Simulation summary

We ran r2SCAN meta-GGA on hexagonal GaIrSc(10-10) [#189] (6.1 Å thick) and found that its surface energy is 1.69 J/m².